Simulation summary

With DFT-r2SCAN, we obtain for Mn8Mo3Nb in P3m1 a mean Bader atomic volume of niobium of 15.1 Å³, a mean Bader atomic volume of molybdenum of 17.1 Å³ and a mean Bader atomic volume of manganese of 12.6 Å³.